Calculated properties

LDA predicts that SnCu (R$\bar{3}$m) has a formation energy of 0.20 eV/atom.
r²SCAN+rVV10 gives Ti$_{2}$W$_{2}$Co$_{2}$CuPt (Fmmm) a formation energy of -0.06 eV/atom.